Simulation summary

r2SCAN+D3(BJ) predicts that Cs2GeCl5I in I4mm has a static dielectric constant κ of 6.1.
PBEsol predicts that CuCd2AlS4 in I-4 (remark: doubtful) has a static dielectric constant κ of 9.8.